Calculated properties

With r²SCAN, we obtain for Bi(Ga) in wurtzite gallium mononitride (charge +2) a smallest eigenvalue of the on-site force-constant matrix of Bi of 26.1 eV/Å², a middle eigenvalue of the on-site force-constant matrix of Bi of 28.3 eV/Å² and an on-site force constant of Bi along the stiffest direction of 28.3 eV/Å².